{"compound": "amorphous indium gallium zinc oxide with an atomic ratio of In:Ga:Zn = 4:2:3", "system": "O atom (bonded to 2 In and 1 Zn; 3.22 Å from the defect) at an O vacancy holding one H (charge +1; as H on metal; the missing O was bonded to 1 In, 1 Ga and 1 Zn; nearest metals Ga at 1.8 Å, In at 2.1 Å, Zn at 2.4 Å, In at 3.2 Å and Zn at 3.3 Å)", "method": "HSE06 on r²SCAN geometries", "remark": "such values missed their lab check; a learned potential made the glass", "¹⁷O C_Q [MHz]": 5.31}
{"compound": "amorphous phase of InGaZnO4 (270 K/ps quench)", "system": "O atom (bonded to 2 In and 2 Ga; 3.82 Å from the defect) at interstitial H (charge -1; as a hydroxyl; nearest metals In at 2.6 Å, In at 2.7 Å, Ga at 2.8 Å, In at 2.8 Å and In at 3.0 Å)", "method": "DFT-r2SCAN", "remark": "such values missed their lab check; a learned potential made the glass; metals trap two of the electrons, and in HSE06 such forms are almost never as stable as charge +1; includes a lasting rearrangement of the glass", "¹⁷O C_Q [MHz]": 3.43, "EFG asymmetry parameter η": 0.77}
{"compound": "amorphous indium gallium zinc oxide with an atomic ratio of In:Ga:Zn = 3:1:2", "system": "O atom (bonded to 2 Ga and 1 Zn; 2.56 Å from the defect) at an O vacancy holding two H (charge 0; as two H on metals; the missing O was bonded to 2 In and 1 Ga; nearest metals In at 1.8 Å, Ga at 2.1 Å, In at 2.4 Å, Ga at 3.1 Å and Zn at 3.4 Å)", "method": "LAK on r²SCAN geometries", "remark": "such values missed their lab check; a learned potential made the glass; includes a lasting rearrangement of the glass", "¹⁷O C_Q [MHz]": 5.28}
{"compound": "amorphous indium gallium zinc oxide with an atomic ratio of In:Ga:Zn = 3:1:1", "system": "O atom (bonded to 1 In, 1 Ga and 2 Zn at 1.91 to 2.32 Å), non-defective cell, melt-quench realization 2", "method": "HSE06 on r²SCAN geometries", "remark": "such values missed their lab check; a learned potential made the glass", "¹⁷O C_Q [MHz]": -3.03}